Formula & Symmetry & System & Method & Bulk elastic modulus [GPa] \\
\hline
Sc$_{2}$MoO$_{6}$ & I$\bar{4}$2m, tetragonal & - & WC & 161 \\
Ca$_{2}$Ag$_{2}$AlSn$_{3}$ & Cm, monoclinic & pressurized to 0.5 GPa & r2SCAN meta-GGA & 58 \\
Ca5PdAg4 & P4/mmm & - & GGA-PBEsol & 45 \\
Hf$_{2}$Zr$_{4}$CoSn$_{2}$ & Amm2, orthorhombic & - & MACE-MPA-0 (machine-learned potential) & 110 \\
TaSn$_{2}$ & Fddd, orthorhombic & - & GGA-PBEsol & 115 \\
Ga$_{3}$BiTe$_{2}$ & I4/mmm, tetragonal & - & MACE-MPA-0 (machine-learned potential) & 42 \\
SrIn$_{2}$CdCl$_{6}$ & R3, rhombohedral & - & GGA-PBEsol & 24 \\
K2TiWN4 & I-4 & - & HSE06 hybrid DFT & 60 \\
AgZnInSe3 & Cm & - & SOGGA & 59 \\
Sc$_{2}$Ru$_{4}$GaSn & P4/mmm, tetragonal & - & PET-MAD-S 1.6 (machine-learned potential) & 163 \\
PtAgRu$_{6}$ & P2/m, monoclinic & - & r2SCAN meta-GGA & 272 \\
CoPtPd$_{2}$ & Pmm2, orthorhombic & - & MACE-MPA-0 (machine-learned potential) & 191 \\
Ga2AlP2As & I4/mmm & - & BEEF-vdW & 79 \\
Ca$_{3}$Cd$_{2}$As$_{4}$ & C2/m, monoclinic & - & PET-OMat-S (machine-learned potential) & 43 \\
Ti$_{4}$MgSiC$_{2}$ & P$\bar{6}$m2, hexagonal & - & r2SCAN meta-GGA & 128 \\
ordered AuAlTe$_{0.25}$Se$_{1.75}$ & Pm, monoclinic & - & SevenNet-l3i5 (machine-learned potential) & 20 \\
Mg$_{2}$HfSbO$_{6}$ & R3, rhombohedral & - & SevenNet-0 (machine-learned potential) & 139 \\
Y2Pt3PdAl2 & P3m1 & - & MACE-MPA-0 (machine-learned potential) & 112 \\
CaSnS$_{2}$ & P4/mmm, tetragonal & - & GGA-PBEsol & 62 \\
Ir3PdCu2 & P4mm & - & SevenNet-l3i5 (machine-learned potential) & 189 \\
Fe3Pd2Ni & Imma & - & PET-OMat-S (machine-learned potential) & 152 \\
spinel CdAl2O4 & Fd-3m & at 4 GPa & GGA-PBEsol & 205 \\
Ga2TeSe & P63mc & - & rev-vdW-DF2 & 27 \\
Na$_{2}$TiN$_{2}$ & P$\bar{3}$m1, trigonal & - & HISS & 41 \\